r²SCAN+rVV10 gives the reaction Si-O + HF → Si-F + H-O of one molecule with one Si-O bond in amorphous phase of SiO$_{2}$ (at one 1.63 Å bond picked for a low transition state, with the attacked Si bonded to 4 O, and the leaving O to 2 Si at an angle of 125° to the bond, with the molecule beside it, before it reacts) (remark: a learned potential made the glass) a d(Si–O) between the attacked and leaving atoms of 1.63 angstrom, a Si–F distance (attacked atom to the molecule's F) of 2.98 angstrom, a distance between the F of the molecule and the transferred H of 0.95 angstrom and a distance between the leaving-group oxygen and the transferring hydrogen of 3.17 angstrom.

r²SCAN+rVV10 predicts that the reaction Si-O + NH3 → Si-NH2 + H-O of one molecule with one Si-O bond in a-SiO$_{2}$ with OH:Si = 1:6 (Si$_{36}$O$_{75}$H$_{6}$ cell) (at one 1.63 Å bond picked for a low transition state, with the attacked Si bonded to 4 O, and the leaving O to 2 Si at an angle of 138° to the bond, with the molecule beside it, before it reacts) (remark: the glass is a bond-switching model) has a d(Si–O) between the attacked and leaving atoms of 1.73 angstrom, a Si–N distance (attacked atom to the molecule's N) of 1.94 angstrom, a distance between the N of the molecule and the transferred H of 1.02 angstrom and a distance between the leaving-group oxygen and the transferring hydrogen of 2.36 angstrom.

r²SCAN+rVV10 gives the reaction Si-O + H2 → Si-H + H-O of one molecule with one Si-O bond in Si$_{42}$C$_{10}$O$_{64}$ model of amorphous silicon oxycarbide containing 9 at.% carbon and no hydrogen (at one 1.63 Å bond picked as typical, with the attacked Si bonded to 4 O, and the leaving O to 2 Si at an angle of 134° to the bond, with the molecule beside it, before it reacts) (remark: the glass is a bond-switching model) a d(Si–O) between the attacked and leaving atoms of 1.63 angstrom, a Si(attacked)–H(attacking, from the molecule) distance of 2.96 angstrom, a H···H distance (attacking atom of the molecule to transferred atom) of 0.74 angstrom and a distance between the leaving-group oxygen and the transferring hydrogen of 2.39 angstrom.

r²SCAN+rVV10 predicts that the reaction Si-O + NH3 → Si-NH2 + H-O of one molecule with one Si-O bond in low-k organosilicate glass (SiCOH) with a 1:1 CH3:Si ratio (Si$_{22}$C$_{22}$O$_{33}$H$_{66}$ supercell) (at one 1.63 Å bond picked for a low transition state, with the attacked Si bonded to 3 O and 1 C, and the leaving O to 2 Si at an angle of 140° to the bond, at the transition state) (remark: the glass is a bond-switching model) has a d(Si–O) between the attacked and leaving atoms of 2.56 angstrom, a Si–N distance (attacked atom to the molecule's N) of 1.84 angstrom, a distance between the N of the molecule and the transferred H of 1.04 angstrom and a distance between the leaving-group oxygen and the transferring hydrogen of 1.78 angstrom.

r²SCAN+rVV10 predicts that the reaction Si-O + HCl → Si-Cl + H-O of one molecule with one Si-O bond in porous organosilicate glass (SiCOH) with two methyl groups to three Si (modelled as Si27C18O45H54) (at one 1.64 Å bond picked for a low transition state, with the attacked Si bonded to 3 O and 1 C, and the leaving O to 2 Si at an angle of 133° to the bond, in the product) (remark: the glass is a bond-switching model) has a d(Si–O) between the attacked and leaving atoms of 3.16 angstrom, a Si–Cl distance (attacked atom to the molecule's Cl) of 2.08 angstrom, a distance between the Cl of the molecule and the transferred H of 2.24 angstrom and a distance between the leaving-group oxygen and the transferring hydrogen of 0.97 angstrom.

r²SCAN+rVV10 gives the reaction Si-O + NH3 → Si-NH2 + H-O of one molecule with one Si-O bond in BPSG (Si$_{28}$B$_{6}$P$_{4}$O$_{75}$ model, Si:B:P = 14:3:2) (at one 1.65 Å bond picked for a low product, with the attacked Si bonded to 4 O, and the leaving O to 1 P and 1 Si at an angle of 137° to the bond, in the product) (remark: the glass is a bond-switching model) a d(Si–O) between the attacked and leaving atoms of 3.72 angstrom, a Si–N distance (attacked atom to the molecule's N) of 1.67 angstrom, a distance between the N of the molecule and the transferred H of 3.13 angstrom and a distance between the leaving-group oxygen and the transferring hydrogen of 1.01 angstrom.

r²SCAN+rVV10 predicts that the reaction Si-O + HF → Si-F + H-O of one molecule with one Si-O bond in amorphous phase of Al$_{2}$SiO$_{5}$ (at one 1.58 Å bond picked for a low transition state, with the attacked Si bonded to 4 O, and the leaving O to 1 Si and 1 Al at an angle of 142° to the bond, in the product) (remark: a learned potential made the glass; other bonds change too; the attacked bond doesn't fully break) has a d(Si–O) between the attacked and leaving atoms of 1.72 angstrom, a Si–F distance (attacked atom to the molecule's F) of 1.83 angstrom, a distance between the F of the molecule and the transferred H of 3.16 angstrom and a distance between the leaving-group oxygen and the transferring hydrogen of 1.04 angstrom.